We ran r2SCAN+rVV10 with HSE06 band edges on Cmcm InPO4(010)/P63/m Ca5P3O12F(11-20) and found that its valence-band offset (film minus the substrate) is -0.688 eV and its conduction-band offset (film minus the substrate) is -3.70 eV.